Computed values

With DFT (PBEsol), we obtain for ScGaO3 (space group #12) (-3% uniaxial strain along [100]) an energy relative to the unstrained cell of 5.143 meV/atom and a uniaxial stress, positive in tension of -4.279 GPa.

With r2SCAN meta-GGA, we obtain for Al3PAs2 (space group #156) (+2.4% biaxial strain in the (0001) plane) an energy relative to the unstrained cell of 13.70 meV/atom and a mean in-plane stress, positive in tension of 4.033 GPa.